{"compound": "Ba2Zn2SiPb", "space_group": "P-6m2", "system": "+2.25% shear strain between [1-100] and [11-20]", "method": "hybrid DFT (HSE06)", "lowest optical-branch frequency at the BZ center (negative for an imaginary mode) [cm^-1]": 50.06}